DFT results

compound  system  theory  remark  Ir 4f7/2 core-level binding energy relative to EF (calibrated against one experimental peak) [eV]  Ir 4f7/2 chemical shift referenced to the substrate's own Ir 4f7/2 line [eV]  initial-state Ir 4f7/2 chemical shift referenced to the substrate signal [eV]  final-state component of the Ir 4f7/2 CLS (referenced to the substrate line) [eV]
0.25 ML O(fcc)/Ir(111)-(2×2)  surface Ir atom (bonded to 9 Ir, and to 2 C of the adsorbate; 1.1 Å below the adsorbate-free surface's top heavy atom; one of 2 alike) beside intact adsorbed aniline, coverage 0.98 per nm²  r2SCAN ΔSCF on r2SCAN+rVV10 geometries  its lab check passed, but had no case like this; a bond of the surface opens  60.74  -0.07  -0.27  0.20